DFT results

1. Bi2CdK2Rb2 in R-3m: PET-OMat-S (machine-learned potential) (remark: without LO-TO splitting) highest Γ-point phonon frequency 178 1/cm
2. Al6RhGe2 in P-62m: DFT (r2SCAN) room-temperature resistivity 15.3 μΩ-cm
3. Al3AgZr2 in R-3m: HISS (remark: without LO-TO splitting) highest Γ-point phonon frequency 461 1/cm
4. ZnMgO2 in P4/nmm, -1.5% uniaxial strain along [100]: rMS-RPBEl E_strained − E_unstrained 1.393 meV/atom, uniaxial normal stress (compression negative) -3.275 GPa
5. Pt2CdZn in P4/mmm: hybrid DFT (HSE06) theoretical bandgap 0.00 eV
6. FeMn3Lu2 in R-3m: DFT-PBEsol (remark: without LO-TO splitting) highest Γ-point phonon frequency 289 1/cm
7. CoFeMn2Ba2P4 in C222, at 6 GPa: DFT (r2SCAN) longest Co bond length in the first coordination shell 2.187 Å, volumetric change -5.597 %
8. CsCl-type ruthenium aluminide, +3% shear strain between [001] and [110]: DFT-PBEsol softest optical mode frequency at q = 0 (negative if unstable) 302.3 1/cm
9. Al3GaInP5 in Imm2: rMS-RPBEl (remark: doubtful: it includes the strain energy of another functional's geometry) E_f -0.51 eV per atom
10. SnPb3S4 in C2/m: DFT (LDA) atomic volume 24.6 Å^3/atom
11. LaHTeS in Pm: DFT-PBEsol effective mass of electrons 1.63 m₀
12. Zn2Hg2Cd3S7 in R3m: HISS theoretical lowest direct band-gap energy E_dir 1.844 eV
13. GaIr2Sr2Si in P4mm, on the lattice of Sr2Ir2GaGe: DFT-PBEsol out-of-plane (c-axis) ρλ product 19.20 10⁻¹⁶ Ω m²
14. SnHgCuNaSe4 in I-4, +1.2% biaxial strain in the (110) plane: DFT (r2SCAN) (remark: without LO-TO splitting) highest Γ-point phonon frequency 223 1/cm
15. hydrogen fluoride in Cmc21, at 1 GPa: PET-OMAD-S+D3(BJ) (machine-learned potential) (remark: doubtful: it relaxed to a cell whose proportions differ from the given one's by over 8%) softest optical mode frequency at q = 0 (negative if unstable) 67.69 1/cm
16. InCs3P2 in Ibam: DFT (r2SCAN) theoretical bandgap 0.98 eV